Simulation summary

r2SCAN on r2SCAN+rVV10 geometries predicts that a C atom (bonded to 3 H and Al; one of 2 alike) of intact adsorbed AlMe3 on dehydrated a-SiO<sub>2</sub> surface carrying free OH groups (1.4 per nm²) alongside strained, exposed Si atoms (adsorbed at a surface density of 0.69 × 10¹⁴ per cm²) (remark: one small patch, and a learned potential made the glass; the surface is metastable, as it has a lower form; partly dissociated, with a bond stretched by over 18%; at best metastable, as a reacted form is lower) has a Bader charge of C (ground state) of -0.72 e, a Bader charge of C (with the core hole, counting its charge) of -1.38 e and an adsorbate's gain of Bader electrons with the core hole (which overstates the charge transfer) of 0.08.
r2SCAN on r2SCAN+rVV10 geometries predicts that a C atom (bonded to H, N and C, and to Mo of the surface; one of 2 alike) of intact adsorbed imidazole on clean (110) surface of molybdenum (adsorbed at a surface density of 0.89 × 10¹⁴ per cm²) has a Bader charge of C (ground state) of 0.15 e, a Bader charge of C (with the core hole, counting its charge) of -0.84 e, an adsorbate's gain of Bader electrons with the core hole (which overstates the charge transfer) of 0.86 and a range of the initial-state C 1s shifts over the like atoms (highest less lowest) of 0.23 eV.
r2SCAN meta-GGA gives interstitial carbon atom at an I₂-type stacking fault on (0001) in Ru (space group P6<sub>3</sub>/mmc) a Bader charge of C (on the lowest site in the fault) of -0.91 e, a distance from C to its nearest atom (on the lowest site in the fault) of 2.025 Å, a Bader charge of C (far from the fault) of -0.90 e, a distance from C to its nearest atom (far from the fault) of 1.999 Å and a relaxation volume (far from the fault) of 8.0 Å³.
r2SCAN on r2SCAN+rVV10 geometries gives a C atom (bonded to 2 C and S) of intact adsorbed PhSH on hydroxylated m-HfO<sub>2</sub>(-111) with terminal and bridging OH coverages of 2.3 and 2.3 nm⁻² (adsorbed at a surface density of 0.76 × 10¹⁴ per cm²) a Bader charge of C (ground state) of -0.27 e, a Bader charge of C (with the core hole, counting its charge) of -1.24 e and an adsorbate's gain of Bader electrons with the core hole (which overstates the charge transfer) of 0.14.